{"formula": "Hf2Mo3N6Zr", "sg": "P-62m", "xc": "TPSS", "formation energy [eV atom⁻¹]": -0.97}
{"formula": "CN3Nb4Ru4", "sg": "P-1", "xc": "PET-MAD-S 1.6 (machine-learned potential)", "formation energy [eV atom⁻¹]": -0.62}
{"formula": "PtSe2Te2Zr", "sg": "P-3m1", "xc": "RPA@r2SCAN", "formation energy [eV atom⁻¹]": -0.68}
{"formula": "Co2Cu", "sg": "I4/mcm", "xc": "HSE06", "remark": "doubtful: it includes the strain energy of another functional's geometry", "formation energy [eV atom⁻¹]": 0.37}
{"formula": "IrSbU", "sg": "F-43m", "xc": "r2SCAN", "formation energy [eV atom⁻¹]": -0.67}
{"formula": "Ge3InO", "sg": "Cmcm", "xc": "r2SCAN", "formation energy [eV atom⁻¹]": 0.02}
{"formula": "AuBa2Rh", "sg": "R3m", "xc": "PET-OMat-S (machine-learned potential)", "formation energy [eV atom⁻¹]": -0.37}
{"formula": "Au2CuIn", "sg": "Fm-3m", "xc": "PBEsol", "formation energy [eV atom⁻¹]": -0.09}
{"formula": "AuIn4LiSr2", "sg": "Amm2", "xc": "HSE06", "formation energy [eV atom⁻¹]": -0.47}
{"formula": "Co8Pt", "sg": "I4/mmm", "xc": "HSE06", "formation energy [eV atom⁻¹]": -0.24}
{"formula": "BaI2MgS2Sr", "sg": "Cmmm", "xc": "HSE06", "formation energy [eV atom⁻¹]": -1.94}
{"formula": "Co2PbSn3", "sg": "Fmm2", "xc": "PBEsol", "formation energy [eV atom⁻¹]": -0.02}
{"formula": "Ga6AlN2P5", "sg": "Cm", "xc": "PBEsol", "formation energy [eV atom⁻¹]": -0.37}
{"formula": "InLaMg2Si", "sg": "I4mm", "xc": "HSE06", "remark": "doubtful: it includes the strain energy of another functional's geometry", "formation energy [eV atom⁻¹]": -0.44}
{"formula": "Al5MoRh4", "sg": "P4/mmm", "xc": "LDA", "remark": "doubtful", "formation energy [eV atom⁻¹]": -0.88}
{"formula": "PdNi8CuSn2", "sg": "P3m1", "xc": "HSE06", "formation energy [eV atom⁻¹]": 0.03}
{"formula": "GePdSiY", "sg": "Cmcm", "xc": "PET-OMat-S (machine-learned potential)", "formation energy [eV atom⁻¹]": -0.79}
{"formula": "La2Ag3AlSn4", "sg": "P-4m2", "xc": "PET-OMAD-S (machine-learned potential)", "formation energy [eV atom⁻¹]": -0.43}
{"formula": "Co9CuTaW", "sg": "R3m", "xc": "r2SCAN", "formation energy [eV atom⁻¹]": 0.10}
{"formula": "CaF6Ni", "sg": "R-3", "xc": "SCAN+rVV10", "formation energy [eV atom⁻¹]": -2.73}
{"formula": "AgCMnSc2", "sg": "P4/mmm", "xc": "PBEsol", "formation energy [eV atom⁻¹]": -0.36}
{"formula": "CGe3Si2", "sg": "P3m1", "xc": "PBEsol", "formation energy [eV atom⁻¹]": 0.40}
{"formula": "NbS4W", "sg": "Cm", "xc": "r2SCAN+rVV10", "formation energy [eV atom⁻¹]": -1.12}
{"formula": "Ba2P3Pd2Pt2", "sg": "I-4m2", "xc": "r2SCAN", "formation energy [eV atom⁻¹]": -0.96}
{"formula": "Al5AsIn2P6", "sg": "R3m", "xc": "LDA", "remark": "doubtful: it includes the strain energy of another functional's geometry", "formation energy [eV atom⁻¹]": -0.46}
{"formula": "LaRhSi2", "sg": "Cmcm", "xc": "r2SCAN-L", "remark": "doubtful: it includes the strain energy of another functional's geometry", "formation energy [eV atom⁻¹]": -0.90}
{"formula": "C12H4N2Te2", "sg": "P-1", "xc": "r2SCAN", "remark": "doubtful: it includes the strain energy of another functional's geometry", "formation energy [eV atom⁻¹]": 0.31}
{"formula": "As2Cu2Er", "sg": "P-3m1", "xc": "MACE-MPA-0 (machine-learned potential)", "formation energy [eV atom⁻¹]": -0.62}
{"formula": "Ag2HgSnSe2Te2", "sg": "C2", "xc": "HSE06", "formation energy [eV atom⁻¹]": -0.29}
{"formula": "Be2CsI5", "sg": "C2", "xc": "HSE06", "formation energy [eV atom⁻¹]": -1.04}
{"formula": "As3La6P2Sb", "sg": "Cm", "xc": "HSE06", "remark": "doubtful: it includes the strain energy of another functional's geometry", "formation energy [eV atom⁻¹]": -1.74}
{"formula": "ordered Ba2.5Sr0.5LaIn4", "sg": "I4/mmm", "xc": "PBEsol", "formation energy [eV atom⁻¹]": -0.45}